formula, space group, system, theory, remark, result
GeSe2, Fdd2, interstitial H, "the study of a defect (r²SCAN, against HSE06's band edges, with one trapped carrier's self-interaction removed)", -, defect formation energy at mid-gap under the most favorable growth conditions 1.33 eV
SnLuO, "P4/nmm, #129", -, r2SCAN meta-GGA, -, net magnetization 0.0 μB/atom
Tl2TiTeO6, R3, -, "the RPA on parting layers (on PBEsol's orbitals, with r²SCAN+rVV10's spacing and relaxation)", -, RPA exfoliation energy 9.5 meV/Å^2
Ti₂GeN(101̄0), "P6₃/mmc, #194", -, r2SCAN meta-GGA, -, specific surface energy 1.5 J/m^2
Pt₄RbSi₄(100), "I4/m, #87", -, r2SCAN meta-GGA, -, specific surface energy 1.0 J/m^2
Pd₂GdEuP₂, "P6₃/mmc, #194", -, r2SCAN meta-GGA, the magnetic order is undecided, maximum local magnetic moment 7.04 Bohr magnetons; μ_0M 0.00 T; abs(P(E_F)) 0.00 %; min(E_non-FM) − E_FM 0.0 meV per magnetic atom
Ga₂BeTe₄, "I4̄, #82", -, r²SCAN+rVV10, -, theoretical density 5.52 g/cm³; ΔE vs. competing phases -8 meV/atom; cohesive energy per atom 3.26 eV atom⁻¹
Fe₄Y₃HoGe₈O₂₈, "P1, #1", interstitial B, r²SCAN+U, with the framework broken, single-atom boron binding energy in the host 1.70 eV
Hf3ZrC4, Pm-3m, -, r2SCAN meta-GGA, -, E_form -1.1 eV atom⁻¹
In12OsV3O28, Imm2, -, r2SCAN meta-GGA, -, maximum local magnetic moment 1.04 Bohr magnetons; μ_0M 0.00 T; min(E_non-FM) − E_FM -9 meV per magnetic atom
HfTi4N4, I4/m, "neutral N vacancy, N-rich", r2SCAN meta-GGA, -, ΔE_f 3.5 eV
ZrCdBr₆, "P3̄1c, #163", -, HSE06 hybrid DFT, -, calculated lowest direct bandgap 3.62 eV
Np3Ni8Zn, R3m, -, r2SCAN meta-GGA, -, calculated electronic band gap 0.0 eV
ThGe₂, "Cmmm, #65", -, DFT (PBEsol), -, volume per atom 23 Å³/atom
GaSrAs, "Pnma, #62", -, r2SCAN meta-GGA, -, ΔE vs. competing phases 226 meV/atom; cohesive energy per atom 3.25 eV atom⁻¹; density of states at the Fermi level 0.12 per eV per atom
W₂Na₂O₇, "Cmc2₁, #36", -, G0W0 with spin-orbit coupling, -, calculated electronic band gap 3.9 eV
Ti₂₄BeZn₁₁O₆₀, "Imm2, #44", -, r2SCAN meta-GGA, -, E_form -2.8 eV atom⁻¹
Sn₃Ti₂O₁₀, "P4̄2₁m, #113", -, r²SCAN+rVV10, -, net magnetization 0.0 μB/atom
Al₂Ti₅CN₂(011̄8), "R3̄m, #166", -, r2SCAN meta-GGA, -, E_vac − E_F 3.3 eV
Rh₃Sc₂Li, "P3̄m1, #164", -, r2SCAN meta-GGA, 43% if the elements aren't told apart, percentage of total facet area from the dominant form in the equilibrium morphology 22 %
MoCu₆O₈, "Pm3̄, #200", -, HSE06 hybrid DFT, the magnetic order is undecided, net magnetization 0.0 μB/atom
Sc5BS4, I4/m, -, r2SCAN meta-GGA, -, elongation of the equilibrium crystal shape 1; Wulff shape flatness 1.054; percentage of total facet area from the dominant form in the equilibrium morphology 40 %; mean specific surface energy of the Wulff polyhedron 0.83 J/m^2; nanoparticle formation energy (size 5 nm) -1.742 eV atom⁻¹; sphericity Ψ of the equilibrium particle shape 0.84
Ni₃Zr₂(110), "Cmcm, #63", no spin, r2SCAN meta-GGA, -, specific surface energy 1.8 J/m^2
HgZr₃(100), "Pm3̄n, #223", sites: 1, "RPA, on RPBE's structures", -, RPA adsorption energy of H -1.06 eV